Simulation summary

1. W2SSe3 [#12]: r²SCAN+D3(BJ) hole mass (harmonic mean over directions) 0.797 m_e
2. GeSiS2Se2 [#5], [001] axis strained uniaxially by -0.5%: LDA (remark: doubtful) hole mass (harmonic mean over directions) 1.020 m_e
3. orthorhombic tridymite (SiO2) [#20], [010] axis strained uniaxially by +1.5%: PBEsol (remark: doubtful) hole mass (harmonic mean over directions) 2.564 m_e
4. alpha-PbO2-type GeO2: PBE hole mass (harmonic mean over directions) 0.616 m_e
5. MgCl2 [#136]: PBE+D3 hole mass (harmonic mean over directions) 1.515 m_e
6. LuYO3 [#156]: optB88-vdW hole mass (harmonic mean over directions) 0.879 m_e
7. Rb3NaLi4S4 [#215]: PBE (remark: doubtful) hole mass (harmonic mean over directions) 2.832 m_e
8. Hf2Sn2SeS7 [P1], +1.5% biaxial strain in the (001) plane, other dimensions held: PBEsol (remark: doubtful: the gap is so narrow that the bands may be inverted) hole mass (harmonic mean over directions) 0.463 m_e
9. Pb4Sn2S4TeSe [#38]: PBE hole mass (harmonic mean over directions) 0.609 m_e
10. Ga3P2As [#156], [1-100], [0001] shear strain component = +1.8%: PBEsol hole mass (harmonic mean over directions) 0.164 m_e, energy relative to the unstrained cell 0.943 meV/atom, shear stress 0.806 GPa
11. SnSi2Ge3 [#9]: revPBE hole mass (harmonic mean over directions) 0.067 m_e, energy relative to the Imm2 order -2.742 meV/atom
12. ZrGeSi2O8 [P2/m], -1% biaxial strain in the (100) plane: PBE hole mass (harmonic mean over directions) 1.621 m_e, energy relative to the unstrained cell 2.439 meV/atom, mean in-plane stress, positive in tension -3.972 GPa
13. Sn2SSe [#31]: vdW-DF-C09 hole mass (harmonic mean over directions) 0.251 m_e
14. WMoO6 [#4]: PBE (remark: doubtful) hole mass (harmonic mean over directions) 1.762 m_e
15. LaYTa2O8 [#3], under uniaxial strain of +1% in the [010] direction, other dimensions fixed: PBE hole mass (harmonic mean over directions) 2.432 m_e
16. Ba2ZrPbO6 [#123]: PBEsol (remark: doubtful) hole mass (harmonic mean over directions) 1.023 m_e
17. Ge3SiO8 [#5], [100] axis strained uniaxially by +3%: PBEsol hole mass (harmonic mean over directions) 2.943 m_e
18. InGa2Al2As5 [Cm], +1% uniaxial strain along [010]: PBEsol hole mass (harmonic mean over directions) 0.096 m_e, energy relative to the unstrained cell 0.729 meV/atom, uniaxial stress, positive in tension 0.955 GPa
19. Cd3ZnTe4 [Cm], +1.5% biaxial strain in the (001) plane: PBEsol hole mass (harmonic mean over directions) 0.189 m_e, energy relative to the unstrained cell 2.376 meV/atom, mean in-plane stress, positive in tension 0.848 GPa
20. In2Ga2Se3Te [#160]: r²SCAN+D3(BJ) hole mass (harmonic mean over directions) 0.379 m_e
21. Ag6InAuS4 [#148]: PBE hole mass (harmonic mean over directions) 1.506 m_e
22. Sc2AlN3 [#164]: PBE hole mass (harmonic mean over directions) 0.429 m_e
23. La2YAlO6 [#225]: PBEsol (remark: doubtful) hole mass (harmonic mean over directions) 1.091 m_e
24. Ba2SnTiO6 [#99], [001], [100] shear strain component = +3%: LDA (remark: doubtful) hole mass (harmonic mean over directions) 1.090 m_e